{"compound": "gas-phase reaction IrCl(PF3)2 + NH3 → Ir(NH2)(PF3)2 + HCl", "method": "ωB97M-V//PBE0-D3(BJ)", "remark": "not checked against measurements", "reaction enthalpy at 298 K [kJ/mol]": 56.3, "Gibbs energy of reaction at 298 K and 1 bar [kJ/mol]": 59, "Gibbs energy of reaction at 500 K and 1 bar [kJ/mol]": 60, "Gibbs energy of reaction at 700 K and 1 bar [kJ/mol]": 60}
{"compound": "bilayer of a-SiO2 on top of a-InGaZnO4", "system": "O atom (bonded to 1 Si at 1.64 Å and 2 In at 2.15 to 2.23 Å; 3.2 Å from the defect's centre; 0.1 Å into the amorphous InGaZnO4 from the interface) at an O vacancy with added N (charge +3; spin moment 2 μB; 0.2 Å into the amorphous InGaZnO4 from the interface) in a stack", "method": "HSE06", "remark": "one small model of the interface; includes a wider rearrangement of the stack; atoms move off their sites", "intrinsic-atomic-orbital (IAO) charge of O (ground state) [e]": -0.84}